Calculated properties

crystal, space group, system, theory, remark, mean atomic volume [Å³/atom]
rhombohedral PtSnTiS6, "R3, No. 146", (0001)-plane biaxial strain: +2%, DFT-LDA, doubtful: it relaxed to a cell whose proportions differ from the given one's by over 8%, 19.5